Computed values

| Crystal | Space group | Case | Method | Result |
|---|---|---|---|---|
| Ta3V3SiGe2 | P-62m | - | LDA | density of states within about 0.4 eV of the Fermi energy 0.954 states/eV per atom; spin polarisation in the vicinity of the Fermi level -2.60 %; largest atomic spin magnetic moment 0.486 μB |
| MgRuAs | Pnma | neutral As interstitial, 24-atom cell | r2SCAN-L | density of states within about 0.4 eV of the Fermi energy 0.380 states/eV per atom |
| orthorhombic LaPtGe2 | Cmcm | - | mBEEF | density of states within about 0.4 eV of the Fermi energy 0.357 states/eV per atom |
| D024 TiPd3 | P6_3/mmc | point defect Nb_Ti (site 1 of 2), 1/12 substitution | rMS-RPBEl | density of states within about 0.4 eV of the Fermi energy 0.446 states/eV per atom |
| tetragonal Ru2PtNiAl4 | P4/mmm | point defect Co_Ni, 1/4 substitution | PBEsol | density of states within about 0.4 eV of the Fermi energy 0.374 states/eV per atom; spin polarisation in the vicinity of the Fermi level -2.21 %; total spin magnetic moment of the cell 0.309 μB; largest atomic spin magnetic moment 0.237 μB |
| La2IrPt3Ga4 | C222 | Pb substituting for Ga (site 2 of 3), 1 in 12 | r2SCAN+SOC | density of states within about 0.4 eV of the Fermi energy 0.493 states/eV per atom |
| PtIn5 | C2/m | Sn substituting for In (site 3 of 4), 1 in 20 | HSE06 | density of states within about 0.4 eV of the Fermi energy 0.229 states/eV per atom |
| orthorhombic TiTaSi4 | F222 | neutral point defect Ti_Si (10-fold site), cell size N_atoms = 36 | PBEsol | density of states within about 0.4 eV of the Fermi energy 0.326 states/eV per atom |
| L12 TiPt3 | Pm-3m | - | r2SCAN | density of states within about 0.4 eV of the Fermi energy 0.672 states/eV per atom |
| monoclinic Sc8C5 | C2/m | neutral point defect V_C (site 2 of 3), cell size N_atoms = 26 | LDA | density of states within about 0.4 eV of the Fermi energy 0.808 states/eV per atom |
| C14 MgIr2 | - | neutral point defect V_Ir (6-fold site), cell size N_atoms = 36 | r2SCAN+D3(BJ)-ATM | density of states within about 0.4 eV of the Fermi energy 0.717 states/eV per atom |
| tetragonal HfPd9Zn2 | P4/mmm | - | r2SCAN | density of states within about 0.4 eV of the Fermi energy 0.758 states/eV per atom |